Computed values

MgSiTaON glass (17.6 at.% Mg, 15.6 at.% Si, 5.9 at.% Ta, 56.1 at.% O and 4.9 at.% N) was studied in HSE06 (remark: a learned potential made the glass), where its theoretical bandgap with tail states equals 4.652 eV.
amorphous Si49Y42Al9 oxynitride with 10% N was studied in HSE06 (remark: a learned potential made the glass), where its theoretical bandgap with tail states equals 4.980 eV.
amorphous Si68Al32 oxynitride with 32% N was studied in HSE06 (remark: a learned potential made the glass), where its theoretical bandgap with tail states equals 4.843 eV.
amorphous Al53Si47 oxynitride with 23% N was studied in HSE06 (remark: a learned potential made the glass), where its theoretical bandgap with tail states equals 4.481 eV.